## ordered Cd0.75Zn0.25S0.125Se0.875 (P3m1, no. 156), +3% biaxial strain in the (0001) plane
HSE results
unit-cell parameter a: 4.365 Å
lattice parameter c: 27.21 Å
mass per unit volume: 5.141 g/cc
mean NN distance: 2.593 Å
minimum first-shell distance around Cd: 2.552 Å
longest Cd–neighbour distance in the first coordination sphere: 2.672 Å

## Al2PAs (P3m1), +3% uniaxial strain along [0001]
r²SCAN results
unit-cell parameter a: 3.912 Å
lattice parameter c: 6.660 Å
mass per unit volume: 3.008 g/cc
mean NN distance: 2.415 Å
minimum first-shell distance around P: 2.400 Å
longest P–neighbour distance in the first coordination sphere: 2.421 Å

## ordered In0.2Ga0.8Sb (R3m, no. 160), at 3 GPa
r²SCAN results
unit-cell parameter a: 4.318 Å
lattice parameter c: 53.05 Å
mass per unit volume: 5.831 g/cc
mean NN distance: 2.624 Å
minimum first-shell distance around Ga: 2.603 Å
longest Ga–neighbour distance in the first coordination sphere: 2.632 Å

## As4B3In (P-4m2, no. 115)
GGA-PBEsol results
unit-cell parameter a: 3.533 Å
lattice parameter c: 10.59 Å
mass per unit volume: 5.614 g/cc
mean NN distance: 2.159 Å

## Ge4O9Sn (C2, no. 5)
r²SCAN results
unit-cell parameter a: 7.384 Å
b lattice parameter: 11.51 Å
lattice parameter c: 4.645 Å
mass per unit volume: 5.126 g/cc
mean NN distance: 1.790 Å
angle β between the conventional lattice vectors a and c: 114.8 deg

## CdTe (cadmium(II) telluride), at 2 GPa
r²SCAN results
unit-cell parameter a: 6.462 Å
mass per unit volume: 5.909 g/cc
mean NN distance: 2.798 Å
minimum first-shell distance around Te: 2.798 Å
longest Te–neighbour distance in the first coordination sphere: 2.798 Å
volume change: -4.355 %
lab value: CdTe (F-43m) at ambient pressure: density 5.9 g/cm³ (298 K); CdTe (zincblende, F-43m) at ambient pressure: a = 6.48 Å (300 K)

## AsCd4P2Rb (R-3m, no. 166)
r²SCAN results
unit-cell parameter a: 4.407 Å
lattice parameter c: 37.16 Å
mass per unit volume: 5.356 g/cc
mean NN distance: 2.727 Å

## RuTi3 (Immm, no. 71), +2% biaxial strain in the (001) plane
r²SCAN results
unit-cell parameter a: 3.161 Å
b lattice parameter: 4.574 Å
lattice parameter c: 8.886 Å
mass per unit volume: 6.325 g/cc
mean NN distance: 2.617 Å
minimum first-shell distance around Ti: 2.563 Å